DFT results

Calculations on In2GaN3 in P-3m1 (-0.75% uniaxial strain along [0001]) with r2SCAN+SOC yield a calculated Eg^dir of 1.130 eV.